Computed values

Task: estimate the r²SCAN on HSE06 geometries result for Au substituting for Si (Au$_{\mathrm{Si}}$) in β-SiC (3C polytype, charge +1, spin 1, about C1 symmetry, nucleus: C with 3 Si at 1.86 to 1.89 Å and 1 Au at 2.11 Å, 3.46 Å from the atom with the most spin) (remark: the ground state is unsure; in a test radical the isotropic part was over 25% off the all-electron value).
Answer: isotropic ¹³C hyperfine coupling a 25.6 MHz and axial ¹³C hyperfine coupling b (A∥ = a + 2b) 14.5 MHz

Task: estimate the PBEsol on HSE06 geometries result for Ta on Zr's site next to interstitial H in monoclinic ZrO2 (P21/c) (charge -1, spin 1/2, about C1 symmetry).
Answer: net spin on all the H atoms 0.01 electrons, net spin on all the O atoms 0.26 electrons, net spin on all the Ta atoms 0.49 electrons and net spin on all the Zr atoms 0.25 electrons

Q: What does r²SCAN+rVV10 give for the etch step CH3F(g) → CH (on 2 Al and 2 Ru) + F (on 1 Al) + 2 H (each on 1 Al and 2 Ru) (CH3F breaking its C-F bond) on clean RuAl(110) surface (1.00 nm² cell) (remark: not checked against measurements; r2SCAN+rVV10's magnetism here may be an artefact)?
A: The adsorption energy before reaction (negative if bound) is -0.39 eV and the reaction energy (from the separated reactants to the product) is -3.05 eV.

Task: estimate the r²SCAN+rVV10 result for the band of the symmetric N-H stretch of weakly hydrogen-bonded NH2 bonded to Si (5 modes per cell) at the reacting site after the step N-H* + MoF6 → N-MoF5* + HF on β-Si$_{3}$N$_{4}$(0001) covered with NH$_{2}$ (6.0 nm⁻²) and NH (6.0 nm⁻²) (1.5 nm² cell) (remark: such values missed their lab check in r2SCAN+rVV10; other bonds also changed, which the equation doesn't show; the product may have lower forms).
Answer: harmonic wavenumber of the band's lowest mode 3472 cm-1, harmonic wavenumber of the band's highest mode 3542 cm-1, harmonic wavenumber (as seen by a field normal to the surface) 3499 cm-1 and harmonic wavenumber (as seen by a field parallel to the surface) 3518 cm-1

Q: What does rev-vdW-DF2 give for the band of the antisymmetric deformation of CH3 bonded to C (mixed with the scissor of CH2 bonded to C and N; 2 modes per cell) at the reacting site before the step O-Hf(NEtMe)(OH)2* + H2O → O-Hf(OH)3* + HNEtMe (earlier: Hf(NEtMe)4 binds at O-H and loses NEtMe as HNEtMe, then H2O replaces the grafted group's NEtMe with OH, releasing HNEtMe (twice)) on α-cristobalite SiO$_{2}$(101) with a single-silanol density of 4.9 nm⁻² (1.6 nm² cell) (remark: such values missed their lab check in r2SCAN+rVV10)?
A: The harmonic wavenumber (intensity-weighted mean) is 1440 cm-1.

Task: estimate the optB88-vdW//rev-vdW-DF2 result for SiH$_{3}$N(CH$_{3}$)$_{2}$(ads) → N(CH$_{3}$)$_{2}$(ads) + SiH$_{3}$(ads) on Si-terminated TiSi$_{2}$(111) (C54 phase) precovered with 8.8×10¹⁴ Br atoms/cm² (1.36 nm² cell) (remark: the same calculation in rev-vdW-DF2 missed its lab check on clean surfaces' barriers; the layer has a lower arrangement that the search missed; the surface itself rearranges; the layer rearranges into a higher form than its reference, and a lower one may exist; the search may have missed a lower arrangement of the layer; may include a further rebuilding of the surface; the layer is metastable; only an estimate, as no saddle converged).
Answer: energy of the transition state relative to the gas-phase reactant 1.74 eV

Q: What does G0W0@ωB97X-D3(BJ)//ωB97X-D3(BJ) give for gaseous MoCp2(OH)2 (name: bis(cyclopentadienyl)dihydroxomolybdenum) (remark: not checked against measurements)?
A: The binding energy of occupied level 7 (counted from the highest, with levels of like energy grouped) is 10.7 eV, the binding energy of occupied level 8 (counted from the highest, with levels of like energy grouped) is 11.0 eV, the binding energy of occupied level 9 (counted from the highest, with levels of like energy grouped) is 12.8 eV, the binding energy of occupied level 10 (counted from the highest, with levels of like energy grouped) is 12.9 eV, the binding energy of occupied level 11 (counted from the highest, with levels of like energy grouped) is 13.3 eV and the binding energy of occupied level 12 (counted from the highest, with levels of like energy grouped) is 13.6 eV.

Q: What does hybrid DFT (HSE06) give for Li on Sc's site in ScAl7N8 (Cm) (an ordered alloy)?
A: The distance from the Li atom to its nearest neighbour, N (charge -1) is 1.94 Å and the displacement of the Li atom from the lattice site (charge -1) is 0.11 Å.

Q: What does harmonic transition-state theory on RPBE//rev-vdW-DF2 give for CH$_{3}$CH(CH$_{3}$)OH* dissociation to CH$_{3}$CH(CH$_{2}$)OH* + H* on (CH$_{3}$)$_{3}$CN/Mo(110) with 2.9 (CH$_{3}$)$_{3}$CN species/nm² (1.75 nm² cell) (remark: may be too fast, as any rise to the separated fragments isn't counted)?
A: The log10 of the reaction probability per collision from the gas (300 °C, if the layer doesn't block it) is -22.5.

Q: What does DFT (r2SCAN) give for a Zn atom (bonded to 4 O; 3.52 Å from the defect) at interstitial H (charge +1; as a hydroxyl; nearest metals Zn at 2.5 Å, Zn at 2.5 Å, In at 2.6 Å, In at 2.7 Å and In at 2.8 Å) in amorphous oxide with a metal composition of In:Ga:Zn = 1:3:2 (remark: not checked against measurements; a learned potential made the glass; without the cell's charged background, about 0.2 eV higher per unit of positive charge; with the core hole its sign may differ)?
A: The initial-state Zn 1s binding-energy shift (relative to its element's mean in the defect-free film) is 0.30 eV and the initial-state Zn 1s binding-energy shift (relative to the same atom without the defect) is 0.12 eV.

Q: What does DFT (r2SCAN) give for an O atom (bonded to 3 In and 1 Zn; 3.89 Å from the defect) at interstitial H (charge -1; as a hydroxyl; nearest metals Zn at 2.2 Å, In at 2.4 Å, In at 2.6 Å, Zn at 2.7 Å and Zn at 2.8 Å) in amorphous oxide with a metal composition of In:Ga:Zn = 2:1:3 (remark: not checked against measurements; a learned potential made the glass; it may ionize in a larger cell; metals trap two of the electrons, and in HSE06 such forms are almost never as stable as charge +1; without the cell's charged background, about 0.2 eV higher per unit of positive charge; with the core hole its sign may differ)?
A: The initial-state O 1s binding-energy shift (relative to its element's mean in the defect-free film) is 0.19 eV and the initial-state O 1s binding-energy shift (relative to the same atom without the defect) is 0.11 eV.

Task: estimate the HSE06 ΔSCF on r²SCAN geometries result for a Ga atom (neighbours O at 1.85, 1.86 and 1.88 Å; H at 1.55 Å; nearest metal Ga at 2.75 Å; 1.55 Å from the defect) at interstitial H (charge -1; as H on metal; nearest metals Ga at 1.5 Å, Ga at 2.5 Å, Ga at 2.8 Å, Ga at 2.9 Å and Ga at 2.9 Å) in amorphous ternary oxide containing gallium and zinc in a mole ratio of 5 to 1 (remark: not checked against measurements; a learned potential made the glass; usually not the lowest form at this charge; includes a lasting rearrangement of the glass; without the cell's charged background, about 0.2 eV higher per unit of positive charge).
Answer: core-level Ga 2p binding-energy shift (relative to its element's mean in the defect-free film) -0.35 eV